Crystal & Space group & System & Method & Theoretical lowest direct band-gap energy E$_{dir}$ [eV] \\
\hline
Al$_{7}$AsP$_{6}$ & #160 & - & r²SCAN & 2.657 \\
Hf$_{2}$SSe$_{5}$Zr & #156 & -1.5% axial strain along [11-20] at fixed cross-section & r2SCAN0 & 2.428 \\
Rb2HgTe & Fm-3m & on the lattice of K2HgTe & DD-PBE0 & 2.786 \\
CGaOSc & #186 & using the ScAlCO cell parameters & DD-PBE0 & 3.199 \\
Li$_{5}$PS & #123 & - & PBEsol+D3(BJ) & 2.006 \\
C$_{2}$KO$_{2}$ & #12 & - & DD-PBE0 & 6.297 \\
KSrAs & F-43m & - & r²SCAN & 1.807 \\
Ag2ScGaSe2Te2 & C2 & - & GGA-PBEsol & 1.159 \\
F$_{2}$H$_{3}$ & #1 & - & DD-r2SCANH & 15.24 \\
Br$_{2}$Cs & #12 & - & WC & 2.056 \\
HfNiS$_{4}$Zr & #8 & ε$_{biax}$ = +1% in the (001) plane & r²SCAN & 0.257 \\
iodine monofluoride (IF) & #14 & - & DD-PBE0 & 2.705 \\